{"formula": "hexagonal WS2(0001)/tetragonal CuBSe2(101) junction", "xc": "r2SCAN+rVV10", "W_sep [J m-2]": 0.382, "shortest nearest-neighbor distance across the interface [Å]": 2.27, "interface dipole (ID) [eV]": -0.283}
{"formula": "monoclinic Cu2SiSe3(010)/tetragonal BiOI(001) junction", "xc": "r2SCAN+rVV10", "W_sep [J m-2]": 0.234, "shortest nearest-neighbor distance across the interface [Å]": 3.63, "interface dipole (ID) [eV]": 0.0219}
{"formula": "cubic ScAl3(100)/fcc Cu(100) junction, coincidence cell 2", "xc": "r2SCAN+rVV10", "W_sep [J m-2]": 3.25, "shortest nearest-neighbor distance across the interface [Å]": 2.42, "ΔΦ (ScAl3 relative to Cu) [eV]": -0.201}
{"formula": "C2/m Nb2Se(100) on Ia-3 AgSbF6(110)", "xc": "r2SCAN+rVV10", "remark": "this method failed a lab check: work of separation", "W_sep [J m-2]": 1.47}